compound & case & functional & remark & E_B(Cu 2p3/2) − E_B(substrate Cu 2p3/2) [eV] & ΔBE_initial(Cu 2p3/2) vs. substrate peak [eV] & Cu 2p3/2 final-state shift vs. the substrate line [eV] \\
\hline
bare, unpassivated (111) Cu2O & surface Cu atom (bonded to O, and to Br of the adsorbate; 0.6 Å below the adsorbate-free surface's top heavy atom) beside reacted HBr (split into Br (on Cu) and H (on O)), 0.81 nm⁻² coverage & r²SCAN ΔSCF on r²SCAN+rVV10 geometries & its lab check passed, but had no case like this; another termination may be more stable; the surface is metastable, as it has a lower form; includes a rearrangement of the slab; other products may be lower; less sure for a transition metal in a compound & 0.22 & -0.16 & 0.38 \\